Computed values

CH2C(CH2)NH2 adsorbate on the mixed molybdenum/nitrogen termination of beta-Mo2N(001) by optB88-vdW//rev-vdW-DF2 (remark: the same calculation in rev-vdW-DF2 missed its lab check; the program warned about an electronic state) → E_form (ref. CH4(g), NH3(g), H2(g)) 1.14 eV
atomic H adsorbed on Al/Sc-terminated Al3Sc(111) precovered with 8.6 Cl per nm², 1.16 nm² cell by rev-vdW-DF2 (remark: this method missed its lab check on clean surfaces) → reaction energy of formation from gaseous H2 -0.29 eV, E_ads − E_ads(clean surface), positive if weaker 0.14 eV
AlI2 adsorbed on the Mo(321) surface by optB88-vdW//rev-vdW-DF2 (remark: the same calculation in rev-vdW-DF2 missed its lab check; a bond is so stretched that an adsorbate may be little more than its pieces; some starts fell apart, so it may be short-lived) → formation energy referenced to solid Al and gas-phase HI and H2 -4.64 eV
CH on CN-precovered Ru(0001) (3.9 CN/nm²), 1.02 nm² cell by optB88-vdW//rev-vdW-DF2 (remark: the same calculation in rev-vdW-DF2 missed its lab check on clean surfaces) → ΔEf [CH4(g)/H2(g) reference] 0.76 eV, E_ads − E_ads(clean surface), positive if weaker 0.28 eV
Ru(cyclo[CCHCHCHCHCH])(chd) adsorbed on Ru/Si-terminated CsCl-type RuSi(110), chd: 1,3-cyclohexadiene by rev-vdW-DF2 (remark: this method missed its lab check) → formation energy referenced to solid Ru and gas-phase CH4 and H2 11.82 eV
F_O defect in a-In-Ga-Zn-O with a cation ratio of In:Ga:Zn = 1:4:1, at an O site originally bonded to Ga at 1.88 Å, Ga at 1.89 Å, Ga at 2.00 Å, Fermi level at the conduction band minimum, against ½F2 and ½O2 by HISS (remark: a learned potential made the glass; not checked against measurements; one site in one model; may include the glass's own relaxation; includes a lasting rearrangement of the glass) → E_f (q = +1) 0.13 eV
SiFN(CH3)2 adsorbed on Ni-terminated δ-Ni2Si(100) (axes b < a < c) by r2SCAN+rVV10//rev-vdW-DF2 (remark: the same calculation in rev-vdW-DF2 missed its lab check) → formation energy with respect to gaseous CH4, NH3, SiH4, HF and H2 -1.56 eV
interstitial Cl in amorphous InGaZnO4 of low density (5.53 g/cm³), at a site where it rests at charge -1 as a chloride ion, with Cl bonded to Zn at 2.27 Å, Zn at 2.49 Å, Fermi level at the conduction band minimum, against ½Cl2 by DD-PBE0 (remark: a learned potential made the glass; not checked against measurements; one site in one model) → E_f (q = -1) -1.89 eV
SiI2OCH3 adsorbed on Si-terminated ZrSi2(021) (axes c < a < b) by rev-vdW-DF2 (remark: this method missed its lab check) → formation energy with respect to gaseous CH4, H2O, SiH4, HI and H2 -2.75 eV
SiH3SiHSiH3 adsorbed on Si-terminated C54-TiSi2(111) by RPBE//rev-vdW-DF2 (remark: the same calculation in rev-vdW-DF2 missed its lab check) → ΔEf [SiH4(g)/H2(g) reference] 0.26 eV
Ir(CH2CCH2)(CO)3 adsorbed on the Ir(211) surface by RPBE//rev-vdW-DF2 (remark: the same calculation in rev-vdW-DF2 missed its lab check; some starts fell apart, so it may be short-lived) → formation energy (reference phases: Ir(s), CH4(g), H2O(g), H2(g)) 7.70 eV
CH2CHCH2 adsorbed on Co/Si-terminated CoSi2(110) by optB88-vdW//rev-vdW-DF2 (remark: the same calculation in rev-vdW-DF2 missed its lab check) → ΔEf [CH4(g)/H2(g) reference] 2.17 eV